According to LDA, a film with its surfaces parallel to the (100) planes of ClNiO3Sr2 (thickness: approx. 8 Å) has an average DOS within approximately ±0.2 eV of the Fermi level of 0.370 states/eV per atom, a spin polarization near the Fermi level of 13.01 % and a maximum atom-resolved spin moment of 0.705 μB.